Computed values

InLi2NaF6 (R3) by SevenNet-0 (machine-learned potential) (remark: without LO-TO splitting) → ω_max(Γ) 452 cm⁻¹
CrCdSi4O10 (P4/ncc) by HISS (remark: without LO-TO splitting) → ω_max(Γ) 1317 cm⁻¹
SnCu2Se2Te (Imm2) by MACE-MPA-0 (machine-learned potential) (remark: without LO-TO splitting) → ω_max(Γ) 202 cm⁻¹
Se2F (C2/m) by vdW-DF3-opt1 (remark: without LO-TO splitting) → ω_max(Γ) 295 cm⁻¹